Simulation summary

HSEsol predicts that Mg on Si's site next to interstitial F in 4H-SiC (space group P63mc) (in its lowest form at each charge) (remark: not checked against measurements) has a relaxation volume ΔV$_{rel}$ of the 0 charge state of 14.9 Å³, a rate of change of formation energy with (001) in-plane biaxial tensile strain at charge 0 of -322 meV/%, a rate of change of the formation energy with uniaxial-stress tensile strain along [100], q = 0, lowest value over orientations of -148 meV/% and a maximum ∂E$_{form}$/∂ε over orientations, uniaxial tension along [100] with lateral relaxation, charge state 0 of -115 meV/%.
r2SCAN predicts that the V$_{\mathrm{Si}}$-Zr$_{\mathrm{Si}}$ associate in α-quartz SiO$_{2}$ (space group #154) (global-minimum configuration found for each charge state) (remark: depends on the cell's size; not checked against measurements) has a defect relaxation volume in charge state -1 at E$_{F}$ = E$_{VBM}$ of 10.4 Å³ and a trace of the relaxation volume tensor for q = -1, E$_{F}$ at the CBM of -4.5 Å³.
r2SCAN predicts that the Sc$_{\mathrm{Hf}}$-N$_{\mathrm{O}}$ associate in ordered Hf$_{0.5}$Zr$_{0.5}$O$_{2}$ (space group #7) (ordered alloy, ground-state structure in each charge state) (remark: not checked against measurements) has a defect relaxation volume in charge state +1 at E$_{F}$ = E$_{VBM}$ of 4.7 Å³ and a trace of the relaxation volume tensor for q = +1, E$_{F}$ at the CBM of 6.8 Å³.
r2SCAN predicts that the H$_{\mathrm{i}}$-Si$_{\mathrm{As}}$ associate in GaAs (global-minimum configuration found for each charge state) has a relaxation volume ΔV$_{rel}$ of the 0 charge state of 9.0 Å³, a rate of change of formation energy with (001) in-plane biaxial tensile strain at charge 0 of -47 meV/%, a rate of change of the formation energy with uniaxial-stress tensile strain along [110], q = 0, lowest value over orientations of -33 meV/% and a maximum ∂E$_{form}$/∂ε over orientations, uniaxial tension along [110] with lateral relaxation, charge state 0 of -13 meV/%.